In the lab, Zn2SiO4 (trigonal, R-3) shows a formation enthalpy of -1642 kJ/mol, or -2.431 eV/atom. r2SCAN gives Zn$_{2}$SiO$_{4}$ (space group No. 36) a heat of formation of -2.02 eV per atom.

r²SCAN-L gives AlZr$_{2}$Au$_{3}$ (space group No. 123) a heat of formation of -0.42 eV per atom.

optB86b-vdW predicts that In$_{3}$Sc$_{2}$Au$_{2}$Zn (space group No. 115) (remark: doubtful: it includes the strain energy of another functional's geometry) has a heat of formation of -0.42 eV per atom.

r²SCAN+D3(BJ) predicts that Ba3As2Bi (space group P-62m) has a heat of formation of -1.20 eV per atom.

PET-OMAD-S (machine-learned potential) predicts that K$_{4}$Pb$_{2}$S$_{2}$TeSe (space group No. 6) has a heat of formation of -0.86 eV per atom.

r2SCAN predicts that Pd$_{3}$PtAg$_{4}$ (space group No. 21) has a heat of formation of -0.05 eV per atom.

PET-OMat-S (machine-learned potential) gives Au2 Mg1 Mn1 N2 Ni4 (space group I4/mmm, tetragonal) (remark: not the ground state) a heat of formation of -0.24 eV per atom.

SevenNet-0+D3(BJ) (machine-learned potential) gives Na$_{2}$SrSnS$_{4}$ (space group No. 121) a heat of formation of -1.29 eV per atom.

optB88-vdW predicts that AgGeSeS$_{2}$ (space group No. 12) has a heat of formation of -0.24 eV per atom.

PET-OMAD-S (machine-learned potential) gives Al$_{6}$AsN$_{5}$ (space group No. 157) a heat of formation of -1.16 eV per atom.

rev-vdW-DF2 predicts that CdSc$_{2}$InN (space group No. 123) has a heat of formation of -0.75 eV per atom.

SCAN predicts that Li$_{2}$PtSb (space group No. 216) has a heat of formation of -0.83 eV per atom.

PBEsol predicts that Ag$_{5}$Cu$_{4}$ (space group No. 139) has a heat of formation of 0.10 eV per atom.

LDA predicts that RuRh$_{2}$Ag (space group No. 156) (remark: doubtful: it includes the strain energy of another functional's geometry) has a heat of formation of 0.23 eV per atom.

MACE-MPA-0 (machine-learned potential) gives AgErTe$_{2}$ (space group No. 166) a heat of formation of -0.85 eV per atom.

SCAN gives Al$_{2}$Ni$_{3}$As (space group No. 166) (remark: doubtful: it includes the strain energy of another functional's geometry) a heat of formation of -0.43 eV per atom.

PBEsol gives CsZnAs (space group No. 194) a heat of formation of -0.41 eV per atom.

optB86b-vdW predicts that LiSr2NTe (space group P4/mmm) (remark: doubtful: it includes the strain energy of another functional's geometry) has a heat of formation of -1.11 eV per atom.

HSE06 predicts that AlTaO$_{4}$ (space group No. 216) has a heat of formation of -2.99 eV per atom.

optPBE-vdW predicts that Ca$_{2}$MgAsSb (space group No. 36) has a heat of formation of -1.04 eV per atom.

r2SCAN gives Be$_{2}$Hg$_{2}$STe$_{3}$ (space group No. 25) a heat of formation of -0.32 eV per atom.

vdW-DF-cx predicts that Na2Ag2Cl3Br (space group P4/mmm) has a heat of formation of -1.37 eV per atom.

r2SCAN predicts that TiNi$_{2}$Al (space group No. 123) has a heat of formation of -0.52 eV per atom.

PET-MAD-S 1.6 (machine-learned potential) gives Mg$_{3}$CdS$_{4}$ (space group No. 166) a heat of formation of -1.46 eV per atom.

HSE06 predicts that Si$_{3}$C (space group No. 166) has a heat of formation of 0.32 eV per atom.

PBEsol predicts that La2Zn3InAl4 (space group Amm2) has a heat of formation of -0.43 eV per atom.

SevenNet-0 (machine-learned potential) predicts that NaTaN$_{2}$ (space group No. 166) has a heat of formation of -0.95 eV per atom.

PBEsol gives MgZrCu (space group No. 129) a heat of formation of -0.10 eV per atom.

PET-MAD-S 1.6 (machine-learned potential) gives Na2RaSnSe4 (space group I-42m) a heat of formation of -1.28 eV per atom.

PBEsol predicts that Nb2CuSi2 (space group Immm) has a heat of formation of -0.58 eV per atom.

In the lab, Ta2C (cph metal sublattice) shows a formation enthalpy of -210 kJ/mol, or -0.72 eV/atom (298 K). r²SCAN+SOC gives Ta$_{2}$C (space group No. 162) a heat of formation of -0.68 eV per atom.

LDA predicts that InBAl$_{2}$Sb$_{4}$ (space group No. 82) (remark: doubtful: it includes the strain energy of another functional's geometry) has a heat of formation of 0.06 eV per atom.